InN (#186), wurtzite structure, in shear on (0001) along [2-1-10], other stresses relaxed by r2SCAN → length of the most stretched In–N bond at 0% shear strain 2.161 Å, length of the most stretched In–N bond at 1.4% shear strain 2.163 Å, length of the most stretched In–N bond at 3.5% shear strain 2.165 Å, length of the most stretched In–N bond at 7% shear strain 2.170 Å, length of the most stretched In–N bond at 10.5% shear strain 2.176 Å, length of the most stretched In–N bond at 14% shear strain 2.183 Å